| compound | space group | method | calculated largest spacing between adjacent energy levels near the Fermi level [eV] | calculated energy gap between occupied and unoccupied states [eV] |
|---|---|---|---|---|
| trigonal Cd₅MgS₆ | P3m1, no. 156 | DD-r2SCANH | 3.006 | 3.006 |